DFT results

LiSr3IrO6(001) (C2/c), O termination above LiSr, from the bulk band edges
functional: r2SCAN
E_vac − E_CBM: 3.31 eV

CsLiHgTe2 (I-4m2), H at an interstitial site, in the growth limit that most favours this defect
functional: r2SCAN+rVV10 with HSE06 band edges
ΔHf (EF = E_VBM + Eg/2): 1.55 eV

Cs2Te2 (Pbam), Br replacing Te
functional: r2SCAN+rVV10 with HSE06 band edges
donor level (+/0) above Ev: 0.50 eV
donor level (+/0) below Ec: 1.33 eV
acceptor level (0/−) above Ev: 0.81 eV
acceptor level (0/−) below Ec: 1.02 eV

Ti3IrS8 (R-3m)
functional: r2SCAN+rVV10
energy of exfoliation: 19.8 meV Å⁻²
exfoliation energy: 64 meV atom⁻¹
exfoliation energy from a more stable stacking: 22.0 meV Å⁻²
monolayer density of states at the Fermi level: 0.45 per eV per atom
monolayer WF: 6.20 eV

argutite (GeO2), vacancy on the Ge sublattice complexed with F replacing O
functional: r2SCAN
remark: F_O–v_Ge(+1) can rearrange into a lower defect; the host may rearrange around F_O–v_Ge(+1); F_O–v_Ge can rearrange into a lower defect; v_Ge(0) can rearrange into a lower defect; the host may rearrange around v_Ge(0); v_Ge can rearrange into a lower defect
association energy (positive = bound) for (F_O–V_Ge)^{•} formed from F_O^{•} + V_Ge^{×}: 1.13 eV

Sr2HfGeO6(110) (P4/mmm), half a plane of O termination above Sr2HfGeO2
functional: r2SCAN
specific surface energy: 1.12 J/m2

SrGaAlS4 (P4/nbm), Fe on Ga's site
functional: r2SCAN with HSE06 band edges
no-phonon line energy for hole trapping by the defect in charge state -1: 2.45 eV
relaxation energy E_rel (hole capture, initial charge -1): 0.44 eV
avg. phonon energy (h⁺ capture at q = -1): 38 meV
lower-bound estimate of the Huang–Rhys parameter S for hole trapping in charge state -1: 11.6
classical energy barrier for hole capture by multiphonon emission at charge -1: 2.28 eV
PL band maximum ħω_max for radiative capture of a VBM hole in charge state -1: 2.01 eV

kermesite (Sb2OS2), F replacing O, 2i site at (0.03, 0.4, 0.07)
functional: r2SCAN+rVV10 with HSE06 band edges
remark: further charges may be stable
donor level (+/0) above Ev: 1.94 eV
donor level (+/0) below Ec: 0.01 eV